| formula | space group | functional | volume [Å³/atom] |
|---|---|---|---|
| PdCoNi2 | P-6m2 | PET-OMat-S (machine-learned potential) | 12.1 |